Calculated properties

- Sr3Pd2Ge4, thin film exposing the (110) face, slab thickness of about 8 Å, indexed in the ordered cell, Pd atoms nearest the surface replaced with Ni: GGA-PBEsol mean distance to the nearest neighbour 2.571 Å, height between the outermost atoms 6.247 Å, distance from a replaced site to the nearest atom of the rest of the film 2.264 Å
- NdIr2Ge2 (P4/nmm, #129): r²SCAN (remark: doubtful: the cell isn't fully relaxed) net magnetic moment 0.7 μB per atom
- BaTiN2 (P4/nmm, #129), neutral V_N (4-fold site), 32-atom supercell, elemental reference states: HSE (remark: doubtful: it includes the strain energy of another functional's geometry) formation energy 3.1 eV
- Pd4Au2Cu5 (C2/m), (001) surface, 11.6 Å film: r²SCAN+SOC work function 4.7 eV
- SnSTe (R3m, #160), Ga_Sn (3-fold site), 1 of 8 replaced: HSE density of states within about 0.4 eV of the Fermi level 0.214 states/eV per atom
- CaHfV2O8 (I-4m2): HSE calculated smallest direct gap 4.147 eV
- ordered Mg0.5Zn0.5S0.5Se0.5 (P6_3mc, #186), (10-10) surface, 10.4 Å slab: GGA-PBEsol calculated band gap 1.9 eV
- Al4Hf2ZrC6 (R-3m, #166), neutral H_i, 52 atoms per supercell: HISS density of states within about 0.4 eV of the Fermi level 0.051 states/eV per atom
- Ba2InReO6 (Fm-3m, #225): r²SCAN density of states within about 0.4 eV of the Fermi level 0.325 states/eV per atom, spin polarisation near the Fermi level 99.98 %, largest spin moment on one atom 1.584 μB
- Hf2CrB6 (P-31m, #162), Ta_Hf, 1 of 6 replaced: r²SCAN substitution energy 0.6 eV
- Fe5Si3 (Im-3m, #229), Mn_Fe (next to 8 Fe), dopant: Mn, 5%: GGA-PBEsol lattice constant a 5.484 Å, mean distance from the doped site to its 8 nearest neighbours 2.376 Å, change in volume per atom 0.094 %
- HfSn3O8 (Cm, #8), neutral O_i, 36-atom supercell, elemental reference states: r²SCAN formation energy 1.4 eV
- Nb2CuSn (P4/mmm, #123), neutral V_Cu, 32 atoms per supercell: PBEsol+SOC density of states within about 0.4 eV of the Fermi level 0.561 states/eV per atom
- InBiTe2 (R-3m, #166), (11-20) surface, 9.0 Å slab: LDA (VWN) calculated band gap 0.3 eV
- MgAu6Ag (P-6m2, #187), neutral V_Au (site 1 of 2), 24-atom supercell, elemental reference states: r²SCAN (remark: doubtful) formation energy 0.6 eV
- TiTaO4 (P2_1/c, #14), (001) surface, 10.1 Å slab: GGA-PBEsol (remark: doubtful) work function 4.0 eV